First-principles data

With HSE06 hybrid DFT, we obtain for Hf2CP [P63/mmc] a DOS within ~0.2 eV of EF of 0.313 states/eV per atom.